DFT results

## substitutional Pt at the Al site 4.1 Å below the Al/Co-terminated CoAl(110) surface
rev-vdW-DF2 results
remark: this method missed its lab check on pure metals; run without spin, though it may be magnetic
substitution energy (Pt taken from solid Pt, Al returned to solid Al): 1.82 eV

## ZrHfO4 in Pc, fluorine-hydrogen pair (F(O)–H(i)), polar orthorhombic phase, Hf and Zr in alternate (001) planes, charge +1, spin 1/2, on the O site with 1 Hf and 2 Zr at a mean 2.11 Å, about C1 symmetry
DD-PBE0 on HSE06 geometries results
remark: this charge is never the stable one
net spin on all the F atoms: 0.02 electrons
net spin on all the H atoms: 0.00 electrons
net spin on all the Hf atoms: 0.14 electrons
net spin on all the O atoms: 0.29 electrons
net spin on all the Zr atoms: 0.56 electrons

## AlN(0001)-2x2 (clean, with Al adatoms), reaction SiH4(g) → SiH3* + H* (dissociative adsorption; SiH3 goes to the Al adatom and H to the Al rest atom) at an adatom and the nearest rest atom (bare Al and bare Al), 1.00 nm² cell
HSE06-D3(BJ)//r2SCAN+rVV10 results
remark: r2SCAN+rVV10 missed its lab check on barriers; other bonds change too; the product isn't quite the equation's
reverse barrier (from an intermediate): 1.26 eV

## gaseous Al(tBu)2, name: bis(tert-butyl)aluminium
ωB97M-V//ωB97X-D3(BJ) results
adiabatic ionization energy: 5.73 eV

## reaction MoOCl3(g) + 3/2 HCHO(g) → Mo(s) + CO2(g) + 1/2 CO(g) + 3 HCl(g)
CCSD(T) with measured sublimation enthalpies results
reaction enthalpy at 298 K: -1.10 eV

## an extra Cu atom in amorphous HfO2, charge 0, mean over cells' lowest sites
PBEsol on r2SCAN geometries results
remark: not checked against measurements; a learned potential made the glass; charge or spin leaves the guest in some cells; the glass settled further in some cells
solution energy (against bulk Cu): 2.29 eV
solution energy (against a free Cu atom): -1.78 eV

## a free-standing (101) film of 6 cation layers cut from rutile (P42/mnm) TiO2, 2×1 cell, with 2 NH3 taken up on each face per 50 Å² cell
one-shot HSE06 on r2SCAN+rVV10 orbitals and geometries results
remark: this method missed its lab check; sensitive to the arrangement of H; the k-mesh can miss a band edge
ionisation energy (from the bulk band edge, mean of both faces): 5.31 eV

## BN in F-43m, interstitial tantalum atom (Ta(i))
G₀W₀@r2SCAN + r2SCAN relaxation energies results
remark: a lower state may be missing; not converged with the cell's size; spin-orbit coupling matters here, and is left out; less sure for a partly filled d or f shell; an unsure finite-size correction; a charge may not be stable; the host's gap may be too narrow; not checked against measurements
transition level above valence band (+2/+1): 2.27 eV

## EtSH adsorbed on Co(0001), with a full layer of H in fcc hollows, coverage 1.19 per nm², intact
r2SCAN+rVV10 results
deformation energy of the surface: 0.00 eV
deformation energy of the adsorbate: 0.00 eV
interaction energy of the deformed adsorbate and surface: -0.37 eV
nonlocal dispersion term of the adsorption energy: -0.27 eV

## wurtzite Al0.67Sc0.33N alloyed with Ga at 8.33% of the cation sites, (0001) film at +1% biaxial strain, one quasi-random Al28Sc16Ga4N48 cell
DFT (LDA) results
remark: the same calculation in HSE06 missed its lab check
theoretical band gap (counting any defect levels): 2.88 eV

## attack of aqueous HF on Si(GeH3)2(SiH3)–H (molecular model of SiGe) with Si–H bond rupture, 3 further explicit waters, etchant at 1 mol/L, associative path
r2SCAN-D4/SMD//B3LYP-D4 results
remark: this method missed its lab check; the change with temperature is unreliable
log10 of the Eyring rate per bond in s⁻¹ (80 °C, 1 mol/L of etchant): -0.5

## amorphous Si3N4 film surface with NH2 and NH site densities of 4.3 and 4.3 nm⁻², respectively, reaction MoO2Br2 → MoO2Br2* (in which the surface's Si-N bond parts) at a full inhibitor layer of acetylacetone (enol) (bound by Hacac + NH2* → C5H7O2* + NH3; 3.4 per nm²), less one molecule per cell,, 1.16 nm² cell, gas at 10 Pa
transition-state theory on HSE06-D3(BJ)//r2SCAN+rVV10 results
remark: not checked against measurements; an unconfirmed saddle; its edge-sharing tetrahedra may be unusually reactive; one patch of a glass that a learned potential made; the slab has a lower form; with estimated vibrations
log10 of the net rate per site in s⁻¹, ignoring competing reactions (250 °C): -9.7
log10 of the net rate per site in s⁻¹, ignoring competing reactions (400 °C): -7.6
log10 of the net rate per site in s⁻¹, ignoring competing reactions (550 °C): -6.6

## an extra Ru atom in amorphous MgSiO3, Fermi level at mid-gap
DFT-r2SCAN results
remark: not checked against measurements; a learned potential made the glass
most stable charge state: 1 e

## clean ruthenium (0001) surface, reaction [C6H13S]* + Ru(tmm)(CO)3 → [C6H13S]Ru(tmm)(CO)2* + CO (Ru(tmm)(CO)3 = tricarbonyl(trimethylenemethane)ruthenium) at a full inhibitor layer of hexanethiol (bound by HexSH → C6H13S* + ½ H2; 5.7 per nm²), 1.57 nm² cell
r2SCAN+rVV10 results
remark: not checked against measurements; a spectator ligand has slipped on or left its metal
reaction energy (from the separated reactants to the adsorbed products): 0.80 eV
reaction energy (from the separated reactants to the separated products): 2.32 eV

## aqueous cleavage of the Si-N bond of Si(OH)3-N(SiH3)2 (a cluster model of silicon nitride) by NH2OH (by its O), 3 further explicit waters, etchant at 1 mol/L, associative path
PBE0-D3(BJ)/SMD//B3LYP-D4 results
remark: this method missed its lab check; the change with temperature is unreliable; ωB97M-V's Si-N barriers are far below those from measured etch rates
log10 of the Eyring rate per bond in s⁻¹ (80 °C, 1 mol/L of etchant): -0.2

## monoclinic HfO2 in P2_1/c, interstitial fluorine atom (F(i)), net spin 1 μB at charge 0 and 0 μB at charge -1, in a metastable form at charge -1
DD-r2SCAN results
remark: the host also self-traps holes; such values missed their lab check
vertical emission energy if radiative (hole capture at charge -1): 0.59 eV
vertical photoionization energy (hole release from charge 0): 4.12 eV